Computed values

Task: estimate the LDA result for Nb substituting for Hf in HfIrAl5 [P4/mmm] (1 in 4).
Answer: DOS near EF (about ±0.4 eV) 0.381 states/eV per atom